freestanding HfO2 membrane with (112) faces and 8 cation layers, derived from the tetragonal P42/nmc polymorph, Miller indices based on a 3.6 × 3.6 × 5.2 Å unit cell, each surface carrying 3 extra O in peroxide form per 36 Å² cell; one-shot HSE06 on r2SCAN+rVV10 orbitals and geometries (remark: this method missed its lab check; it may have no barrier to the lower form; only metastable; the k-mesh can miss a band edge); IE from the bulk valence band edge (two-face mean): 9.41 eV
a free-standing (110) film of 7 cation layers cut from monoclinic (P21/c) Hf0.5Zr0.5O2, Hf and Zr in alternate planes, bare; r2SCAN+rVV10 (remark: the same calculation in HSE06 missed its lab check; the k-mesh can miss a band edge); E_vac − E_VBM(bulk) on the side with the higher vacuum level: 6.28 eV; ionization energy (IE) from the bulk VBM to the lower of the two faces' vacuum levels: 6.14 eV
freestanding (010)-oriented ZrO2 thin film 6 cation layers thick, cut from the ferroelectric orthorhombic Pca2_1 phase, unpassivated film, in-plane lattice biaxially strained by -3%, c is the polar axis; r2SCAN+rVV10 (remark: not checked against measurements; the k-mesh can miss a band edge); depth of the valence band maximum below the higher of the two surface vacuum levels: 7.66 eV; ionization potential (IP) at the face with the lower vacuum level: 7.62 eV; electron affinity χ on the side with the higher vacuum level: 3.75 eV; electron affinity (E_vac − E_C), lower-E_vac surface: 3.72 eV; calculated electronic band gap (counting any surface states): 3.9 eV